DFT-r2SCAN predicts that Ba3Ir2Ga4 (space group C2/m) has an avg. Bader vol. (Ba) of 28.0 Å³, an avg. Bader vol. (Ir) of 27.5 Å³ and an avg. Bader vol. (Ga) of 24.2 Å³. DFT-r2SCAN gives Pd4Pt2Ag (space group R-3m) an avg. Bader vol. (Pd) of 14.9 Å³, an avg. Bader vol. (Pt) of 16.2 Å³ and an avg. Bader vol. (Ag) of 15.2 Å³. DFT-r2SCAN gives Ba5Pt5Zn2 (space group C2/m) an avg. Bader vol. (Ba) of 26.5 Å³, an avg. Bader vol. (Pt) of 32.7 Å³ and an avg. Bader vol. (Zn) of 18.5 Å³. DFT-r2SCAN gives Ba2Ag3Ga5 (space group P-4m2) an avg. Bader vol. (Ba) of 26.6 Å³, an avg. Bader vol. (Ag) of 23.6 Å³ and an avg. Bader vol. (Ga) of 21.7 Å³. DFT-r2SCAN gives Cs2(O2)(OH) (space group Fmmm) an avg. Bader vol. (Cs) of 33.8 Å³, an avg. Bader vol. (O) of 17.1 Å³ and an avg. Bader vol. (H) of 4.3 Å³. DFT-r2SCAN predicts that Pb2CuUS5 (space group Cmc2_1) has an avg. Bader vol. (Pb) of 24.8 Å³, an avg. Bader vol. (Cu) of 13.3 Å³, an avg. Bader vol. (U) of 18.4 Å³ and an avg. Bader vol. (S) of 26.8 Å³. r²SCAN+rVV10 gives TeSe2 (space group R-3m) an avg. Bader vol. (Te) of 22.1 Å³ and an avg. Bader vol. (Se) of 34.6 Å³. r²SCAN+rVV10 gives C14H10FNO2 (space group P-1) an avg. Bader vol. (C) of 9.8 Å³, an avg. Bader vol. (H) of 5.9 Å³, an avg. Bader vol. (O) of 15.9 Å³, an avg. Bader vol. (N) of 13.1 Å³ and an avg. Bader vol. (F) of 14.1 Å³. DFT-r2SCAN predicts that NiSn4 (space group Fddd) has an avg. Bader vol. (Ni) of 15.0 Å³ and an avg. Bader vol. (Sn) of 25.8 Å³. DFT-r2SCAN predicts that ErCu2Ge2 (space group I4/mmm) has an avg. Bader vol. (Er) of 16.0 Å³, an avg. Bader vol. (Cu) of 13.8 Å³ and an avg. Bader vol. (Ge) of 19.1 Å³. DFT-r2SCAN predicts that Tl3Cd2SnF9 (space group P-3m1) has an avg. Bader vol. (Tl) of 30.0 Å³, an avg. Bader vol. (Cd) of 13.8 Å³, an avg. Bader vol. (Sn) of 18.6 Å³ and an avg. Bader vol. (F) of 15.3 Å³. DFT-r2SCAN gives Pd2PtCu (space group Cmmm) an avg. Bader vol. (Pd) of 14.7 Å³, an avg. Bader vol. (Pt) of 16.4 Å³ and an avg. Bader vol. (Cu) of 11.2 Å³. DFT-r2SCAN predicts that Ti2FeNi (space group P4/mmm) has an avg. Bader vol. (Ti) of 10.0 Å³, an avg. Bader vol. (Fe) of 16.6 Å³ and an avg. Bader vol. (Ni) of 16.7 Å³. DFT-r2SCAN gives YAuSb2 (space group P4/nmm) an avg. Bader vol. (Y) of 16.3 Å³, an avg. Bader vol. (Au) of 22.4 Å³ and an avg. Bader vol. (Sb) of 29.1 Å³. r²SCAN+U gives Mn11Ta4O21 (space group P-3c1) an avg. Bader vol. (Mn) of 10.3 Å³, an avg. Bader vol. (Ta) of 9.1 Å³ and an avg. Bader vol. (O) of 13.1 Å³. DFT-r2SCAN predicts that MgPt2Zn2 (space group C2/m) has an avg. Bader vol. (Mg) of 5.2 Å³, an avg. Bader vol. (Pt) of 22.0 Å³ and an avg. Bader vol. (Zn) of 12.5 Å³.